HSE06 hybrid DFT gives Si5C3 in Amm2, #38 (at 8 GPa) an electronic density of states near the Fermi level (within about 0.2 eV) of 0.243 states/eV per atom.